With HSE06, we obtain for rhombohedral KNbO3 (space group R3m) a crystallographic density D_x of 4.610 g/cm³, a nearest-neighbor distance averaged over all atoms of 2.049 Å, an a of 5.671 Å, a length of lattice vector c of 6.983 Å and a K-site bond length averaged over the 12 nearest neighbours of 2.843 Å. Experimentally, KNbO3 (Amm2) has a density of 4.59 g/cm³ (298 K).

Calculations on tin selenide (space group Fmm2) (under 1 GPa pressure) with r2SCAN+rVV10 yield a DOS near E_F (about ±0.2 eV) of 0.104 states/eV per atom.